Calculations on Ba3SnRuO7 (I4mm) with r²SCAN yield a magnitude of the Ru spin magnetic moment with spin-orbit coupling of 1.14 μ_B and a net spin moment μS from a spin-orbit calculation of 2.06 μB per formula unit.
Calculations on Ir2CoSi (Cmcm) with r²SCAN yield a B0 of 251 GPa.